Computed values

crystal & symmetry & functional & remark & enthalpy of formation [eV/atom] \\
\hline
CsSbSe2 & R3m & r²SCAN & - & -0.75 \\
LuAu4Sn & P6/mmm & PET-OMat-S (machine-learned potential) & - & -0.46 \\
Ti$_{4}$O$_{5}$ & I4/m & HSE06 & - & -2.78 \\
B$_{5}$N$_{3}$P$_{2}$ & Imm2 & HSE06 & doubtful: it includes the strain energy of another functional's geometry & -0.57 \\
RbAg$_{3}$Mg$_{4}$Sb$_{4}$ & I4mm & PBEsol & - & -0.15 \\
TaVCSi & P-3m1 & PET-OMAD-S (machine-learned potential) & - & -0.59 \\
Ta$_{3}$MoGe$_{2}$C$_{2}$ & P3m1 & r²SCAN+SOC & - & -0.44 \\
RuRhPtAl$_{3}$ & Amm2 & TM & doubtful: it includes the strain energy of another functional's geometry & -0.96 \\